First-principles data

At the WC level, Cl_Te in CuAlSeTe (Cc) (1 in 8) shows a calculated maximum gap around the Fermi energy of 0.800 eV and a calculated gap between the highest occupied and lowest unoccupied levels of 0.000 eV.

According to HSEsol, neutral V_O in ScOF (Fddd) (48-atom cell) has a calculated maximum gap around the Fermi energy of 4.221 eV and a calculated gap between the highest occupied and lowest unoccupied levels of 2.315 eV.

According to HSE06, C_N in Ga4NAs2Sb (I-42m) (1 in 4) has a calculated maximum gap around the Fermi energy of 1.008 eV and a calculated gap between the highest occupied and lowest unoccupied levels of 0.000 eV.

According to HSE06, As_Se in BeCu2SiSe4 (I-42m) (1 in 16) has a calculated maximum gap around the Fermi energy of 1.141 eV and a calculated gap between the highest occupied and lowest unoccupied levels of 0.000 eV.